## one CO molecule on free-standing graphene with a six-atom hole (one ring) whose 6 rim atoms each carry one H, in its physisorption well
r2SCAN+rVV10 results
O-C bond length in the molecule: 1.134 Å
largest sheet-atom displacement: 0.19 Å
total magnetic moment: 0.00 μ_B